Simulation summary

At the DLPNO-CCSD(T)/CBS//B3LYP-D4 plus ωB97M-V/SMD solvation level, aqueous-phase Si–F hydrolysis of Si(OH)2F-F by H2O (associative route in pure H₂O, 3 explicit waters in addition to the reactants) (remark: this method missed its lab check) shows a ΔG(separated reactants → reactant complex) at 25 °C of 8.6 kJ mol⁻¹, a G(TS1) − G(separated reactants) for Si–O formation at 25 °C of 27.6 kJ mol⁻¹, a Gibbs free energy of the first intermediate (adduct) relative to the separated reactants at 25 °C of 20.3 kJ mol⁻¹, a Gibbs energy ΔG of transition state 2 (transfer of hydrogen) relative to the infinitely separated reactants at 25 °C of 37.1 kJ mol⁻¹, a relative free energy at 25 °C of the adduct formed as the second intermediate, with the sum of the isolated reactants set to zero of 36.5 kJ mol⁻¹ and a Gibbs free energy of the third transition state (Si–F cleavage with 2 H transfers) relative to the separated reactants at 25 °C of 59.9 kJ mol⁻¹.
According to ωB97M-V/C-PCM//B3LYP-D4, the aqueous cleavage of the Si-O bond of Si(NH2)(OH)2-OSiH3 (a cluster model of silicon oxynitride) by H3PO4 (3 further explicit waters, etchant at 1 mol/L, associative path) (remark: this method missed its lab check) has a ΔG(separated reactants → reactant complex) at 25 °C of -1.7 kJ mol⁻¹, a Gibbs free energy of the first intermediate (adduct) relative to the separated reactants at 25 °C of -35.7 kJ mol⁻¹, a relative free energy at 25 °C of the adduct formed as the second intermediate, with the sum of the isolated reactants set to zero of 28.1 kJ mol⁻¹, a ΔG(TS3, Si–O cleavage) vs. separated reactants at 25 °C of 34.8 kJ mol⁻¹ and a ΔG of the product complex vs. separated reactants (25 °C) of 21.1 kJ mol⁻¹.
According to LC-ωPBE-D3(BJ)/SMD//B3LYP-D4, hydrolytic cleavage of the silicon–oxygen bond of the SiO2 model compound Si(OSiH3)F2-OSiH3 by H2O in an aqueous medium (associative route in pure H₂O, 3 explicit waters in addition to the reactants) (remark: this method missed its lab check) has a ΔG(separated reactants → reactant complex) at 25 °C of 26.6 kJ mol⁻¹, a G(TS1) − G(separated reactants) for Si–O formation at 25 °C of 41.9 kJ mol⁻¹, a Gibbs free energy of the first intermediate (adduct) relative to the separated reactants at 25 °C of 26.5 kJ mol⁻¹, a relative free energy at 25 °C of the adduct formed as the second intermediate, with the sum of the isolated reactants set to zero of 35.1 kJ mol⁻¹, a G_rel of the 3rd TS (H transfer, T = 25 °C, zero at separated reactants) of 38.3 kJ mol⁻¹ and a ΔG(INT3, adduct) vs. separated reactants at 25 °C of 38.8 kJ mol⁻¹.
According to LC-ωPBE-D3(BJ)/SMD//B3LYP-D4, the Si–O cleavage reaction Si(CH3)3–OSiH3 + HF + HCl in water (cluster model of low-k OSG) (direct reaction with 1 M pre-associated etchant without forming an adduct, 3 extra explicit solvent waters) (remark: this method missed its lab check) has a ΔG(separated reactants → reactant complex) at 25 °C of 25.8 kJ mol⁻¹, a free-energy barrier from the separated reactants at 25 °C for forming Si–F and breaking Si–O with 3 H transfers of 84.3 kJ mol⁻¹ and a ΔG of the product complex vs. separated reactants (25 °C) of 17.1 kJ mol⁻¹.
According to PBE0-D3(BJ)/SMD//B3LYP-D4, the aqueous cleavage of the Hf-O bond of Hf(OH)3-OAl(OH)2(H2O) (a cluster model of doped or mixed HfO2) by HF with H3O⁺ (3 more waters included explicitly, 1 mol dm⁻³ etchant with its components already associated, metal first takes up the new ligand) (remark: this method missed its lab check; includes the metal's uptake of water; the metal may hold too few waters; forms with a further bridge, which can be much lower, were left out) has a ΔG(separated reactants → reactant complex) at 25 °C of -94.1 kJ mol⁻¹, a G(TS1) − G(separated reactants) for Hf–F formation at 25 °C of -49.6 kJ mol⁻¹, a Gibbs energy with respect to the infinitely separated reactants of the intermediate with the bond intact and a new group other than water coordinated to the metal at 25 °C of -132.0 kJ mol⁻¹, a G_rel(TS2) at 25 °C (Hf–O bond rupture, isolated reactants = 0) of -91.9 kJ mol⁻¹ and a ΔG of the product complex vs. separated reactants (25 °C) of -125.7 kJ mol⁻¹.
At the PBE0-D3(BJ)/SMD//B3LYP-D4 level, the aqueous cleavage of the Si-N bond of Si(NH2)2(OH)-N(SiH3)2 (a cluster model of silicon nitride) by F⁻ (3 further explicit waters, etchant at 1 mol/L, associative path) (remark: this method missed its lab check) shows a ΔG(separated reactants → reactant complex) at 25 °C of 11.0 kJ mol⁻¹, a G(TS1) − G(separated reactants) for Si–F formation at 25 °C of 51.6 kJ mol⁻¹, a G(adduct intermediate) − G(separated reactants) at 25 °C of 37.1 kJ mol⁻¹, a G_rel(TS2) at 25 °C (Si–N bond rupture, isolated reactants = 0) of 84.8 kJ mol⁻¹ and a ΔG of the product complex vs. separated reactants (25 °C) of 7.7 kJ mol⁻¹.
At the r2SCAN-D4/SMD//B3LYP-D4 level, Si–N bond cleavage in Si(OH)3-NHSi(CH3)3 (a cluster model of SiCN) by F⁻ in aqueous solution (extra explicit waters: 3, etchant: 1 M, mechanism: associative) (remark: this method missed its lab check) shows a ΔG(separated reactants → reactant complex) at 25 °C of 5.2 kJ mol⁻¹, a Gibbs free energy of the first intermediate (adduct) relative to the separated reactants at 25 °C of 37.9 kJ mol⁻¹, a Gibbs energy ΔG of transition state 2 (transfer of hydrogen) relative to the infinitely separated reactants at 25 °C of 53.1 kJ mol⁻¹, a relative free energy at 25 °C of the adduct formed as the second intermediate, with the sum of the isolated reactants set to zero of 42.7 kJ mol⁻¹, a G_rel of the 3rd TS (H transfer, T = 25 °C, zero at separated reactants) of 39.3 kJ mol⁻¹ and a ΔG(INT3, adduct) vs. separated reactants at 25 °C of 32.4 kJ mol⁻¹.
At the ωB97M-V/C-PCM//B3LYP-D4 level, the aqueous cleavage of the Ge-H bond of Ge(GeH3)2F-H (a cluster model of germanium) by OH⁻ (3 further explicit waters, etchant at 1 mol/L, associative path) (remark: this method missed its lab check) shows a ΔG(separated reactants → reactant complex) at 25 °C of 43.5 kJ mol⁻¹, a free energy of activation from the separated reactants to the first transition state at 25 °C (Ge–O bond formation with 2 hydrogen transfers) of 30.2 kJ mol⁻¹, a Gibbs free energy of the first intermediate (adduct) relative to the separated reactants at 25 °C of -15.0 kJ mol⁻¹, a Gibbs free energy of the second intermediate (bond cleaved, new group on the central atom) relative to the separated reactants at 25 °C of 89.5 kJ mol⁻¹, a G_rel of the 3rd TS (H transfer, T = 25 °C, zero at separated reactants) of 87.3 kJ mol⁻¹ and a ΔG of the product complex vs. separated reactants (25 °C) of -32.0 kJ mol⁻¹.
According to PBE0-D3(BJ)/SMD//B3LYP-D4, the reaction in which HF cleaves the Zr–N bond of Zr(OH)3-NHZr(OH)3, a model fragment of an oxidised zirconium nitride surface, in an aqueous medium (3 additional explicit H₂O, etchant at 1 mol L⁻¹, path starting with binding of the new group at the metal center) (remark: this method missed its lab check; includes the metal's uptake of water; the metal may hold too few waters; forms with a further bridge, which can be much lower, were left out) has a ΔG(separated reactants → reactant complex) at 25 °C of -122.1 kJ mol⁻¹, a G(TS1) − G(separated reactants) for Zr–F formation at 25 °C of -97.6 kJ mol⁻¹, a Gibbs energy with respect to the infinitely separated reactants of the intermediate with the bond intact and a new group other than water coordinated to the metal at 25 °C of -151.5 kJ mol⁻¹ and a ΔG of the product complex vs. separated reactants (25 °C) of -203.5 kJ mol⁻¹.
According to PBE0-D3(BJ)/SMD//B3LYP-D4, the aqueous oxidation of the Si-Si bond of SiH2(OH)-SiH(SiH3)2 (a cluster model of silicon) by peracetic acid (3 further explicit waters, etchant at 1 mol/L, multistep oxidation) (remark: this method missed its lab check) has a ΔG(separated reactants → reactant complex) at 25 °C of 18.1 kJ mol⁻¹, a Gibbs free energy of the first intermediate (adduct) relative to the separated reactants at 25 °C of 66.1 kJ mol⁻¹, a relative free energy at 25 °C of the adduct formed as the second intermediate, with the sum of the isolated reactants set to zero of 34.0 kJ mol⁻¹, a Gibbs energy of the third transition state relative to the separated reactants (Si-O forms, Si-Si breaks, O-O breaks and 2 H transfers, 25 °C) of 72.8 kJ/mol and a ΔG of the product complex vs. separated reactants (25 °C) of -474.3 kJ mol⁻¹.
At the DLPNO-CCSD(T)/CBS//B3LYP-D4 plus ωB97M-V/SMD solvation level, the aqueous Ge(OH)3-H + HF reaction (Ge-H cleavage) (extra explicit waters: 3, etchant: 1 M, mechanism: associative) (remark: this method missed its lab check) shows a ΔG(separated reactants → reactant complex) at 25 °C of 25.5 kJ mol⁻¹, a free energy of activation from the separated reactants to the first transition state at 25 °C (Ge–F bond formation with 2 hydrogen transfers) of 58.9 kJ mol⁻¹, a G(adduct intermediate) − G(separated reactants) at 25 °C of 60.3 kJ mol⁻¹, a ΔG(separated reactants → TS2) for Ge–H bond cleavage with transfer of H at 25 °C of 135.7 kJ mol⁻¹ and a ΔG of the product complex vs. separated reactants (25 °C) of 6.8 kJ mol⁻¹.
At the LC-ωPBE-D3(BJ)/SMD//B3LYP-D4 level, the aqueous cleavage of the Si-H bond of Si(BH3⁻)(SiH3)(OH)-H (a cluster model of silicon with boron) by HF (extra explicit waters: 3, etchant: 1 M, mechanism: associative) (remark: this method missed its lab check) shows a ΔG(separated reactants → reactant complex) at 25 °C of 21.5 kJ mol⁻¹, a ΔG‡(TS1) vs. separated reactants (Si–F formation + H transfer, 25 °C) of 95.4 kJ mol⁻¹, a G(adduct intermediate) − G(separated reactants) at 25 °C of 92.1 kJ mol⁻¹, a free energy of the second transition state (Si–H bond breaking with 3 hydrogen transfers) with respect to the isolated reactants at 25 °C of 110.9 kJ mol⁻¹ and a ΔG of the product complex vs. separated reactants (25 °C) of -74.4 kJ mol⁻¹.
According to LC-ωPBE-D3(BJ)/SMD//B3LYP-D4, the oxidation reaction between H2O2(aq) and the germanium-silicon bond of Ge(OSiH3)(SiH3)2-SiH3 (cluster representation of SiGe with its native oxide on top) (with 3 extra water molecules treated explicitly, 1 mol L⁻¹ etchant, oxidation via a multistep mechanism) (remark: this method missed its lab check) has a ΔG(separated reactants → reactant complex) at 25 °C of 29.8 kJ mol⁻¹, an IM1 Gibbs energy minus the sum of the isolated reactant Gibbs energies (bond unbroken, T = 25 °C) of 89.0 kJ mol⁻¹, a G(INT2) − G(separated reactants) at 25 °C (bond cleaved, no new bond in its place) of 88.3 kJ mol⁻¹, a Gibbs energy of the third transition state relative to the separated reactants (Ge-O forms, O-O breaks and 2 H transfers, 25 °C) of 127.4 kJ/mol and a ΔG of the product complex vs. separated reactants (25 °C) of -412.9 kJ mol⁻¹.
According to ωB97M-V/C-PCM//B3LYP-D4, the aqueous cleavage of the Ge-H bond of GeH(GeH3)(OH)-H (a cluster model of germanium) by water (3 further explicit waters, in pure water, direct path with no adduct) (remark: this method missed its lab check) has a ΔG(separated reactants → reactant complex) at 25 °C of 16.1 kJ mol⁻¹, a ΔG‡ vs. separated reactants (Ge–O formation, Ge–H cleavage, 3 H transfers, 25 °C) of 174.2 kJ mol⁻¹ and a ΔG of the product complex vs. separated reactants (25 °C) of -1.2 kJ mol⁻¹.
At the ωB97M-V/C-PCM//B3LYP-D4 level, In-P bond breaking by HCl(aq) in InP modeled as an InCl2(H2O)-PH2 cluster (3 more waters included explicitly, 1 mol dm⁻³ etchant with its components already associated, metal first takes up the new ligand) (remark: this method missed its lab check; includes the metal's uptake of water; the metal may hold too few waters) shows a ΔG(separated reactants → reactant complex) at 25 °C of 17.3 kJ mol⁻¹, a G(TS1) − G(separated reactants) for In–Cl formation at 25 °C of 16.3 kJ mol⁻¹, a Gibbs free energy at 25 °C of intermediate Int1 (after the metal binds a new ligand other than water, before bond cleavage) referenced to the infinitely separated reactants of -21.0 kJ mol⁻¹, a Gibbs energy ΔG of transition state 2 (transfer of hydrogen) relative to the infinitely separated reactants at 25 °C of 24.3 kJ mol⁻¹, a Gibbs free energy of the second intermediate (bond intact, new non-water ligand on the metal) relative to the separated reactants at 25 °C of -47.4 kJ mol⁻¹ and a ΔG(TS3, In–P cleavage) vs. separated reactants at 25 °C of -28.4 kJ mol⁻¹.
At the LC-ωPBE-D3(BJ)/SMD//B3LYP-D4 level, the Si-N cleavage reaction in the SiN_x wet etch by aqueous H3PO4 (model cluster Si(OH)F2-NHSiH3) (extra explicit waters: 3, etchant: 1 M, mechanism: associative) (remark: this method missed its lab check) shows a ΔG(separated reactants → reactant complex) at 25 °C of 20.6 kJ mol⁻¹, a G(TS1) − G(separated reactants) for Si–O formation at 25 °C of 25.9 kJ mol⁻¹, a Gibbs free energy of the first intermediate (adduct) relative to the separated reactants at 25 °C of 15.6 kJ mol⁻¹, a Gibbs energy ΔG of transition state 2 (transfer of hydrogen) relative to the infinitely separated reactants at 25 °C of 27.2 kJ mol⁻¹, a relative free energy at 25 °C of the adduct formed as the second intermediate, with the sum of the isolated reactants set to zero of -1.2 kJ mol⁻¹ and a ΔG of the product complex vs. separated reactants (25 °C) of -27.8 kJ mol⁻¹.
According to ωB97M-V/C-PCM//B3LYP-D4, aqueous Ge-Si scission with HF2⁻ as the etching species (Ge(OH)3-SiH3 cluster for SiGe) (extra explicit waters: 3, etchant: 1 M, mechanism: associative) (remark: this method missed its lab check) has a ΔG(separated reactants → reactant complex) at 25 °C of 8.2 kJ mol⁻¹, a G(TS1) − G(separated reactants) for Ge–F formation at 25 °C of 37.4 kJ mol⁻¹, a Gibbs free energy of the first intermediate (adduct) relative to the separated reactants at 25 °C of 15.9 kJ mol⁻¹, a G_rel(TS2) at 25 °C (Ge–Si bond rupture, isolated reactants = 0) of 141.7 kJ mol⁻¹, a Gibbs free energy of the second intermediate (bond cleaved, new group on the central atom) relative to the separated reactants at 25 °C of 136.4 kJ mol⁻¹ and a ΔG(separated reactants → TS3) at 25 °C with 2 H transfers in TS3 of 156.8 kJ mol⁻¹.
At the r2SCAN-D4/SMD//B3LYP-D4 level, the aqueous cleavage of the Si-C bond of Si(OH)3-CH(SiH3)2 (a cluster model of SiC or SiCO) by OH⁻ (3 further explicit waters, etchant at 1 mol/L, associative path) (remark: this method missed its lab check) shows a ΔG(separated reactants → reactant complex) at 25 °C of -18.2 kJ mol⁻¹, a G(TS1) − G(separated reactants) for Si–O formation at 25 °C of 41.0 kJ mol⁻¹, a G(adduct intermediate) − G(separated reactants) at 25 °C of 21.9 kJ mol⁻¹, a Gibbs free energy of TS2 (Si–C bond cleavage with H transfer) relative to the separated reactants at 25 °C of 59.2 kJ mol⁻¹ and a ΔG of the product complex vs. separated reactants (25 °C) of -93.3 kJ mol⁻¹.
At the r2SCAN-D4/SMD//B3LYP-D4 level, the aqueous cleavage of the Si-Si bond of Si(SiH3)F2-SiH3 (a cluster model of silicon) by HF (no further explicit waters, etchant at 1 mol/L, direct path with no adduct) (remark: this method missed its lab check) shows a ΔG(separated reactants → reactant complex) at 25 °C of 20.0 kJ mol⁻¹, a Gibbs energy of the transition state relative to the separated reactants (Si-F forms, Si-Si breaks and H transfer, 25 °C) of 144.2 kJ/mol and a ΔG of the product complex vs. separated reactants (25 °C) of -127.9 kJ mol⁻¹.
At the ωB97M-V/SMD//B3LYP-D4 level, the aqueous cleavage of the Al-N bond of Al(OH)2(H2O)-NHAl(OH)2(H2O) (a cluster model of AlN) by HF (3 further explicit waters, etchant at 1 mol/L, a path on which the metal first binds the new group) (remark: this method missed its lab check; includes the metal's uptake of water; the metal may hold too few waters; forms with a further bridge, which can be much lower, were left out) shows a ΔG(separated reactants → reactant complex) at 25 °C of -8.3 kJ mol⁻¹, a ΔG‡(TS1) vs. separated reactants (Al–F formation + H transfer, 25 °C) of 11.1 kJ mol⁻¹, a Gibbs energy with respect to the infinitely separated reactants of the intermediate with the bond intact and a new group other than water coordinated to the metal at 25 °C of -42.5 kJ mol⁻¹, a G_rel(TS2) at 25 °C (Al–N bond rupture, isolated reactants = 0) of 3.2 kJ mol⁻¹ and a ΔG of the product complex vs. separated reactants (25 °C) of -78.4 kJ mol⁻¹.
At the DLPNO-CCSD(T)/CBS//B3LYP-D4 plus ωB97M-V/SMD solvation level, the aqueous cleavage of the Si-F bond of SiH(SiH3)2-F (a cluster model of silicon after a halogen's etch) by OH⁻ (3 further explicit waters, etchant at 1 mol/L, associative path) (remark: this method missed its lab check) shows a ΔG(separated reactants → reactant complex) at 25 °C of 41.6 kJ mol⁻¹, a G(adduct intermediate) − G(separated reactants) at 25 °C of -11.4 kJ mol⁻¹, a G_rel(TS2) at 25 °C (Si–F bond rupture, isolated reactants = 0) of -3.6 kJ mol⁻¹ and a ΔG of the product complex vs. separated reactants (25 °C) of -29.9 kJ mol⁻¹.
At the LC-ωPBE-D3(BJ)/SMD//B3LYP-D4 level, the aqueous cleavage of the Si-H bond of Si(SiH3)3-H (a cluster model of silicon) by HF with acetic acid (direct reaction with 1 M pre-associated etchant without forming an adduct, 3 extra explicit solvent waters) (remark: this method missed its lab check) shows a ΔG(separated reactants → reactant complex) at 25 °C of 23.0 kJ mol⁻¹, a ΔG‡ vs. separated reactants (Si–F formation, Si–H cleavage, 5 H transfers, 25 °C) of 91.9 kJ mol⁻¹ and a ΔG of the product complex vs. separated reactants (25 °C) of -16.3 kJ mol⁻¹.
According to LC-ωPBE-D3(BJ)/SMD//B3LYP-D4, aqueous Ga-N scission with H2PO4⁻ as the etching species (Ga(OH)2(H2O)-NHGa(OH)2(H2O) cluster for GaN) (3 additional explicit H₂O, etchant at 1 mol L⁻¹, path starting with binding of the new group at the metal center) (remark: this method missed its lab check; includes the metal's uptake of water; the metal may hold too few waters; forms with a further bridge, which can be much lower, were left out) has a ΔG(separated reactants → reactant complex) at 25 °C of -19.5 kJ mol⁻¹, a G(TS1) − G(separated reactants) for Ga–O formation at 25 °C of 7.2 kJ mol⁻¹, a Gibbs energy with respect to the infinitely separated reactants of the intermediate with the bond intact and a new group other than water coordinated to the metal at 25 °C of -42.7 kJ mol⁻¹, a G_rel(TS2) at 25 °C (Ga–N bond rupture, isolated reactants = 0) of 21.2 kJ mol⁻¹ and a ΔG of the product complex vs. separated reactants (25 °C) of -42.6 kJ mol⁻¹.
According to r2SCAN-D4/SMD//B3LYP-D4, the aqueous cleavage of the Si-O bond of Si(OH)2F-OSiH3 (a cluster model of SiO2) by NH2OH (by its O) (3 further explicit waters, etchant at 1 mol/L, associative path) (remark: this method missed its lab check) has a ΔG(separated reactants → reactant complex) at 25 °C of 4.8 kJ mol⁻¹, a G(TS1) − G(separated reactants) for Si–O formation at 25 °C of 31.0 kJ mol⁻¹, a Gibbs free energy of the first intermediate (adduct) relative to the separated reactants at 25 °C of 9.3 kJ mol⁻¹, a Gibbs energy ΔG of transition state 2 (transfer of hydrogen) relative to the infinitely separated reactants at 25 °C of 56.8 kJ mol⁻¹, a relative free energy at 25 °C of the adduct formed as the second intermediate, with the sum of the isolated reactants set to zero of 60.5 kJ mol⁻¹ and a ΔG(TS3, Si–O cleavage) vs. separated reactants at 25 °C of 70.3 kJ mol⁻¹.